DFT results

In2Ga2N3As [Pmm2] / DFT (LDA) / V/N: 15.6 Å^3/atom
Al4P3As [P-4m2] / DFT-HSE06 / frequency of the lowest Γ-point optical mode (negative values denote imaginary frequencies): 101.7 cm^-1